r2SCAN meta-GGA predicts that the Al_Ga–V_Ga complex in wurtzite GaN (P6₃mc, No. 186) (total magnetic moment 3 μB for q = 0 and 2 μB for q = -1) (remark: the spin is unsure; such barriers missed their lab check, and real ones can be far lower) has a non-radiative electron-capture barrier by Marcus theory, starting from charge state 0 of 0.72 eV, a classical hole trapping barrier from configuration-coordinate potential energy curves, defect charge -1 before capture of 0.27 eV and a Marcus hole-capture barrier, q = -1 of 0.23 eV. r2SCAN+rVV10//rev-vdW-DF2 gives the COOH* → CO₂* + H* step on the (101) face of Al/Cu-terminated θ-CuAl₂ (remark: not checked against measurements) a surface reaction energy ΔE, each adsorbate in its own cell of -0.29 eV. HSE06 on r2SCAN geometries gives an O atom (bonded to 2 In and 1 Ga; 3.07 Å from the defect) at interstitial H (charge -1; as H on metal; nearest metals In at 1.8 Å, In at 2.0 Å, Zn at 2.4 Å, Zn at 2.7 Å and In at 3.2 Å) in a-In–Ga–Zn–O with cation ratio In:Ga:Zn = 2:1:2 (remark: such values missed their lab check; a learned potential made the glass; usually not the lowest form at this charge) a ¹⁷O QCC (C_Q) of 4.41 MHz. DD-RSH-CAM predicts that Rh_Mo in 2H-MoSe₂ (P6₃/mmc, No. 194) has a shortest Rh–Se bond length, q = +1 of 2.43 Å, a Rh displacement from the ideal lattice site, charge state +1 of 0.29 Å, a shortest Rh–Se bond length, q = 0 of 2.44 Å, a Rh displacement from the ideal lattice site, charge state 0 of 0.27 Å, a shortest Rh–Se bond length, q = -1 of 2.44 Å and a Rh displacement from the ideal lattice site, charge state -1 of 0.28 Å.